In-site-doped InP (F-43m) with 6.1×10²⁰ Sc atoms per cm³ (3.12% of that sublattice) (periodic impurity array (q = 0), undoped r2SCAN+rVV10 latt. params., w/o SOC) was studied in HSE06 on r2SCAN geometries (remark: not checked against measurements), where its mean energy of the lowest Sc d level in the conduction band (above the valence band edge) equals 2.56 eV, its bottom of the lowest Sc d level in the conduction band (above the valence band edge) equals 2.56 eV, its top of the lowest Sc d level in the conduction band (above the valence band edge) equals 2.56 eV, its filling of the lowest Sc d level in the conduction band equals 0.0 % and its share on Sc of the lowest Sc d level in the conduction band equals 46 %.